Computed values

1. a-Si3N4 with 4.3 NH2/nm² and 4.3 NH/nm², reaction MoO2Br2 → MoO2Br2* (in which the surface's Si-N bond parts), 1.16 nm² supercell, gas pressure 10 Pa: transition-state theory on rev-vdW-DF2//r2SCAN+rVV10 (remark: this method missed its lab check on sticking probabilities; its edge-sharing tetrahedra may be unusually reactive; one patch of a glass that a learned potential made; the product can fall back, so it assumes a further step that takes 1 s; the slab has a lower form; with estimated vibrations) log10 of the net rate per site in s⁻¹ at 150 °C, ignoring competing reactions 0.2, log10 of the net rate per site in s⁻¹ at 250 °C, ignoring competing reactions -1.2, log10 of the net rate per site in s⁻¹ at 350 °C, ignoring competing reactions -3.2, log10 of the net rate per site in s⁻¹ at 450 °C, ignoring competing reactions -4.6
2. amorphous SiO2 surface bearing 4.1 OH groups per nm², reaction O-[C3H9Si]* + HfCpCl3 → O-Hf(C5H5)Cl2* + [C3H9Si]Cl (HfCpCl3 = trichloro(cyclopentadienyl)hafnium) at a full inhibitor layer of (dimethylamino)trimethylsilane (bound by SiMe3(NMe2) + H* → SiC3H9* + C2H7N; 2.8 per nm²), less one molecule per cell,, 1.45 nm² supercell, gas pressure 10 Pa: transition-state theory on r2SCAN+rVV10 (remark: not checked against measurements; one patch of a glass that a learned potential made; the slab has a lower form; with estimated vibrations) log10 of the net rate per site in s⁻¹ at 150 °C, ignoring competing reactions -15.8, log10 of the net rate per site in s⁻¹ at 250 °C, ignoring competing reactions -13.2, log10 of the net rate per site in s⁻¹ at 350 °C, ignoring competing reactions -11.4
3. clean TiN(100) surface, reaction MoCl5 → MoCl4* + Cl* at a full inhibitor layer of pivalic acid (bound by tBuCOOH → C5H9O2* + ½ H2; 3.9 per nm²), 1.78 nm² supercell, gas pressure 10 Pa: transition-state theory on r2SCAN+rVV10 (remark: not checked against measurements; a product has no bond to the surface, and might desorb; an unconfirmed saddle; each molecule is taken to wait as the bound ion; the adsorbed precursor is ionized, so this holds only at about one per cell; the product can fall back, so it assumes a further step that takes 1 s; the reference layer relaxed to a lower form; with estimated vibrations) log10 of the net rate per site in s⁻¹ at 250 °C, ignoring competing reactions -3.5, log10 of the net rate per site in s⁻¹ at 400 °C, ignoring competing reactions -2.1, log10 of the net rate per site in s⁻¹ at 550 °C, ignoring competing reactions -3.9
4. bare W(110) slab, reaction Mo(CO)6 → Mo(CO)5* + CO* at a full inhibitor layer of trimethoxy(propyl)silane (bound by Si(nPr)(OMe)3 → SiC5H13O2* + CH2O* + ½ H2; 2.0 per nm²), less one molecule per cell,, 1.48 nm² supercell, gas pressure 10 Pa: transition-state theory on r2SCAN+rVV10 (remark: not checked against measurements; from a constrained structure, not a true saddle; the reference layer relaxed to a lower form; with estimated vibrations) log10 of the net rate per site in s⁻¹ at 150 °C, ignoring competing reactions 4.2, log10 of the net rate per site in s⁻¹ at 250 °C, ignoring competing reactions 4.2, log10 of the net rate per site in s⁻¹ at 350 °C, ignoring competing reactions 4.1
5. bare Mo(110), reaction Zr(NMe2)4 → Zr(NMe2)3* + NMe2* (Zr(NMe2)4 = tetrakis(dimethylamido)zirconium), 1.12 nm² cell, gas at 10 Pa: transition-state theory on optB88-vdW//r2SCAN+rVV10 (remark: r2SCAN+rVV10 missed its lab check on sticking probabilities; a higher saddle may lie on the way; crowded by its periodic images; the product can fall back, so it assumes a further step that takes 1 s) log10 of the net rate per site in s⁻¹ at 150 °C, ignoring competing reactions 2.7, log10 of the net rate per site in s⁻¹ at 250 °C, ignoring competing reactions 2.3, log10 of the net rate per site in s⁻¹ at 350 °C, ignoring competing reactions 2.1, log10 of the net rate per site in s⁻¹ at 450 °C, ignoring competing reactions 2.0
6. amorphous Al2O3 surface bearing 7.2 OH groups per nm², reaction Mo(CO)6 → Mo(CO)5* + CO at a full inhibitor layer of (dimethylamino)trimethylsilane (bound by SiMe3(NMe2) + H* → SiC3H9* + C2H7N; 2.7 per nm²), 1.11 nm² supercell, gas pressure 10 Pa: transition-state theory on HSE06-D3(BJ)//r2SCAN+rVV10 (remark: not checked against measurements; from a constrained structure, not a true saddle; one patch of a glass that a learned potential made; the separated products may be too high; the slab has a lower form; with estimated vibrations) log10 of the net rate per site in s⁻¹ at 150 °C, ignoring competing reactions -20.1, log10 of the net rate per site in s⁻¹ at 250 °C, ignoring competing reactions -16.3, log10 of the net rate per site in s⁻¹ at 350 °C, ignoring competing reactions -13.7
7. bare Ru(0001) slab, reaction [C5H7O2]* + MoCl5 → Cl* + [C5H7O2]MoCl4* at a full inhibitor layer of acetylacetone (enol) (bound by Hacac → C5H7O2* + ½ H2; 2.5 per nm²), 1.57 nm² supercell, gas pressure 10 Pa: transition-state theory on rev-vdW-DF2//r2SCAN+rVV10 (remark: not checked against measurements; from a constrained structure, not a true saddle; the adsorbed precursor is ionized, so this holds only at about one per cell; the product can fall back, so it assumes a further step that takes 1 s; the top may be a constrained point on the way into the layer; with estimated vibrations) log10 of the net rate per site in s⁻¹ at 250 °C, ignoring competing reactions 3.9, log10 of the net rate per site in s⁻¹ at 400 °C, ignoring competing reactions 0.7, log10 of the net rate per site in s⁻¹ at 550 °C, ignoring competing reactions -2.0
8. bare Co(0001) slab, reaction Hf(NMe2)4 → C8H23HfN4* + H* (by C-H scission; Hf(NMe2)4 = tetrakis(dimethylamido)hafnium) at a full inhibitor layer of aniline (bound by aniline → C6H6N* + ½ H2; 2.0 per nm²), less one molecule per cell,, 1.47 nm² supercell, gas pressure 10 Pa: transition-state theory on rev-vdW-DF2//r2SCAN+rVV10 (remark: not checked against measurements; assumes that the H is carried off; no path to this product was searched; with estimated vibrations) log10 of the net rate per site in s⁻¹ at 150 °C, ignoring competing reactions -0.9, log10 of the net rate per site in s⁻¹ at 250 °C, ignoring competing reactions -1.8, log10 of the net rate per site in s⁻¹ at 350 °C, ignoring competing reactions -2.3
9. amorphous Ta2O5 surface bearing 4.7 OH groups per nm², reaction [C2H3O2]* + Ru(tmm)(CO)3 → [C2H3O2]Ru(tmm)(CO)2* + CO (Ru(tmm)(CO)3 = tricarbonyl(trimethylenemethane)ruthenium) at a full inhibitor layer of acetic acid (bound by AcOH + OH* → C2H3O2* + H2O; 3.9 per nm²), 1.27 nm² supercell, gas pressure 10 Pa: transition-state theory on ωB97M-V//r2SCAN+rVV10 (remark: not checked against measurements; from a constrained structure, not a true saddle; one patch of a glass that a learned potential made; the slab has a lower form; with estimated vibrations) log10 of the net rate per site in s⁻¹ at 150 °C, ignoring competing reactions -13.6, log10 of the net rate per site in s⁻¹ at 250 °C, ignoring competing reactions -11.1, log10 of the net rate per site in s⁻¹ at 350 °C, ignoring competing reactions -9.4
10. amorphous TiO2 with 4.1 OH per nm², reaction MoOF4 → MoOF3* + F*, 1.46 nm² cell, gas at 10 Pa: transition-state theory on ωB97M-V//r2SCAN+rVV10 (remark: r2SCAN+rVV10 missed its lab check on sticking probabilities; a lower path may exist; one patch of a glass that a learned potential made; the product can fall back, so it assumes a further step that takes 1 s; with estimated vibrations) log10 of the net rate per site in s⁻¹ at 150 °C, ignoring competing reactions -0.3, log10 of the net rate per site in s⁻¹ at 250 °C, ignoring competing reactions -1.5, log10 of the net rate per site in s⁻¹ at 350 °C, ignoring competing reactions -3.5, log10 of the net rate per site in s⁻¹ at 450 °C, ignoring competing reactions -4.9
11. amorphous HfO2 surface bearing 6.7 OH groups per nm², reaction MoCl5 → MoCl4* + Cl* at a full inhibitor layer of aniline (bound by aniline + OH* → C6H6N* + H2O; 4.2 per nm²), 1.19 nm² supercell, gas pressure 10 Pa: transition-state theory on HSE06-D3(BJ)//r2SCAN+rVV10 (remark: not checked against measurements; a surface atom is drawn up, over an unknown barrier; an unconfirmed saddle; one patch of a glass that a learned potential made; the adsorbed precursor is ionized, so this holds only at about one per cell; the product can fall back, so it assumes a further step that takes 1 s; with estimated vibrations) log10 of the net rate per site in s⁻¹ at 250 °C, ignoring competing reactions -11.2, log10 of the net rate per site in s⁻¹ at 400 °C, ignoring competing reactions -11.8, log10 of the net rate per site in s⁻¹ at 550 °C, ignoring competing reactions -12.2
12. bare Cu(111) slab, reaction [C5H7O2]* + Hf(NMe2)4 → NMe2* + [C5H7O2]Hf(NMe2)3* (Hf(NMe2)4 = tetrakis(dimethylamido)hafnium) at a full inhibitor layer of acetylacetone (enol) (bound by Hacac → C5H7O2* + ½ H2; 2.7 per nm²), 1.48 nm² supercell, gas pressure 10 Pa: transition-state theory on r2SCAN+rVV10 (remark: not checked against measurements; a product has no bond to the surface, and might desorb; an unconfirmed saddle; includes a rearrangement of the surface; the product can fall back, so it assumes a further step that takes 1 s; with estimated vibrations) log10 of the net rate per site in s⁻¹ at 150 °C, ignoring competing reactions -0.8, log10 of the net rate per site in s⁻¹ at 250 °C, ignoring competing reactions -2.8, log10 of the net rate per site in s⁻¹ at 350 °C, ignoring competing reactions -5.3
13. Si(100)-(2×1), with one H on each dimer atom, reaction BuPO3H2 → O2P(OH)Bu* + H* (by O-H scission, opening one of the surface's Si-Si bonds; BuPO3H2 = butylphosphonic acid), 1.18 nm² cell, gas at 10 Pa: transition-state theory on ωB97M-V//r2SCAN+rVV10 (remark: r2SCAN+rVV10 missed its lab check on sticking probabilities; a lower path may exist; the product can fall back, so it assumes a further step that takes 1 s; with estimated vibrations) log10 of the net rate per site in s⁻¹ at 150 °C, ignoring competing reactions -7.4, log10 of the net rate per site in s⁻¹ at 250 °C, ignoring competing reactions -6.5, log10 of the net rate per site in s⁻¹ at 350 °C, ignoring competing reactions -5.9, log10 of the net rate per site in s⁻¹ at 450 °C, ignoring competing reactions -6.6
14. hydroxylated monoclinic ZrO2(-111), with 4.5 bridging OH per nm², carrying the product of O-H* + RuCp2 → O-Ru(C5H5)* + CpH, reaction Ru(C5H5)* + H2 → RuH* + CpH, 1.33 nm² supercell, gas pressure 10 Pa: transition-state theory on ωB97M-V//r2SCAN+rVV10 (remark: not checked against measurements; a lower path may exist; the precursor's own reaction is doubtful; the product can fall back, so it assumes a further step that takes 1 s; with estimated vibrations) log10 of the net rate per site in s⁻¹ at 150 °C, ignoring competing reactions -25.5, log10 of the net rate per site in s⁻¹ at 250 °C, ignoring competing reactions -20.1, log10 of the net rate per site in s⁻¹ at 350 °C, ignoring competing reactions -16.6, log10 of the net rate per site in s⁻¹ at 450 °C, ignoring competing reactions -15.4
15. amorphous InGaZnO4 surface bearing 6.9 OH groups per nm², reaction [C6H6N]* + HfCl4 → Cl* + [C6H6N]HfCl3 at a full inhibitor layer of aniline (bound by aniline + OH* → C6H6N* + H2O; 4.3 per nm²), less one molecule per cell,, 1.16 nm² supercell, gas pressure 10 Pa: transition-state theory on optB88-vdW//r2SCAN+rVV10 (remark: not checked against measurements; from a constrained structure, not a true saddle; one patch of a glass that a learned potential made; the separated products may be too high; the slab has a lower form; with estimated vibrations) log10 of the net rate per site in s⁻¹ at 150 °C, ignoring competing reactions -2.8, log10 of the net rate per site in s⁻¹ at 250 °C, ignoring competing reactions -0.5, log10 of the net rate per site in s⁻¹ at 350 °C, ignoring competing reactions 0.3
16. amorphous WO3 with 4.1 OH per nm² (a model of tungsten's native oxide), reaction C3H9Si* + H2 → C3H10Si + H* at a full inhibitor layer of (dimethylamino)trimethylsilane (bound by SiMe3(NMe2) + H* → SiC3H9* + C2H7N; 2.7 per nm²), 1.46 nm² cell, gas at 10 Pa: transition-state theory on HSE06-D3(BJ)//r2SCAN+rVV10 (remark: r2SCAN+rVV10 missed its lab check on layers' densities and losses; a higher saddle may lie on the way; one patch of a glass that a learned potential made; the loss may only thin the layer) log10 of the net rate per site in s⁻¹ at 150 °C, ignoring competing reactions -24.2, log10 of the net rate per site in s⁻¹ at 250 °C, ignoring competing reactions -18.9, log10 of the net rate per site in s⁻¹ at 350 °C, ignoring competing reactions -15.4, log10 of the net rate per site in s⁻¹ at 450 °C, ignoring competing reactions -12.8
17. AlN(0001) with 3/4 ML NH2 and 1/4 ML NH3 on the top-layer Al atoms, reaction N-H* + Ru(dmpd)2 → N-Ru(dmpd)* + Hdmpd (Ru(dmpd)2 = bis(2,4-dimethylpentadienyl)ruthenium), 1.00 nm² supercell, gas pressure 10 Pa: transition-state theory on ωB97M-V//r2SCAN+rVV10 (remark: r2SCAN+rVV10 missed its lab check on sticking probabilities; a lower path may exist; an upper limit; the polar slab has an unscreened field) log10 of the net rate per site in s⁻¹ at 150 °C, ignoring competing reactions -25.4, log10 of the net rate per site in s⁻¹ at 250 °C, ignoring competing reactions -20.7, log10 of the net rate per site in s⁻¹ at 350 °C, ignoring competing reactions -17.5, log10 of the net rate per site in s⁻¹ at 450 °C, ignoring competing reactions -15.1
18. Cu2O(100) surface bearing 5.6 bridging OH groups per nm², representing the native oxide of copper, reaction C3H9OSi* + H* → C3H10OSi at a full inhibitor layer of (dimethylamino)trimethylsilane (bound by SiMe3(NMe2) + H* → SiC3H9* + C2H7N; 2.8 per nm²), 1.43 nm² surface unit cell: transition-state theory on optB88-vdW//r2SCAN+rVV10 (remark: r2SCAN+rVV10 missed its lab check on layers' densities and losses; a lower path may exist; an unconfirmed saddle; with estimated vibrations) log10 of the net rate per site in s⁻¹ at 150 °C, ignoring competing reactions -16.3, log10 of the net rate per site in s⁻¹ at 250 °C, ignoring competing reactions -9.5, log10 of the net rate per site in s⁻¹ at 350 °C, ignoring competing reactions -4.9, log10 of the net rate per site in s⁻¹ at 450 °C, ignoring competing reactions -1.7